Calculated properties

formula  space group  case  experiment  theory  remark  static dielectric constant κ
zinc blende AlP  -  (110) in-plane biaxial strain of -1%  unstrained AlP (zincblende, F-43m): static permittivity 9.8  PBEsol  -  10.5
trigonal Se  P3121, #152  (0001) in-plane biaxial strain of +4.5%  unstrained Se (trigonal, P3121): static permittivity 8.5  PBE+D3(BJ)  doubtful  17.2
Sc5AlN6  P-6m2  -  -  PBEsol  -  26.5
orthorhombic ordered AlSe0.5S0.5  Pmn21, #31  +1% strain along the [001] axis, no transverse cell relaxation  -  PBE  -  9.3
trigonal ordered GaP0.5As0.5  P3m1, #156  constrained to the Al2PAs lattice  -  PBEsol  doubtful  13.8
tetragonal BeS3  P-421m, #113  -  -  PBEsol  -  14.6
Mg2SnSe3  Immm  -  -  r2SCAN  doubtful  66.0
cubic Cu3TaS4  P-43m, #215  constrained to the Cu3TaSe4 lattice  -  PBE  -  5.8
orthorhombic MgZn2O3  Imm2, #44  +2.4% uniaxial strain parallel to [001]  -  PBEsol  -  8.2
Lu2ZnS4  Fd-3m  -  -  PBE  doubtful  15.1
Mg2PBr  P-6m2  -  -  PBEsol  doubtful  12.1
YGaO3  P63/mmc  -  -  PBEsol  -  24.8